Calculated properties

Formula, Space group, Case, Method, Result
Ni4Pt, I4/m, -, r2SCAN, net magnetization 0.68 μB/atom
Zr8Co2IrPt, P422, 1 + 1 superlattice, PBEsol, ΔHf -0.49 eV/atom
V2SiGeO4, R-3m, 1 + 1 superlattice, PBEsol, calculated bandgap energy 0.00 eV
CrIr3, Pm-3m, -, PBEsol, ΔHf -0.21 eV/atom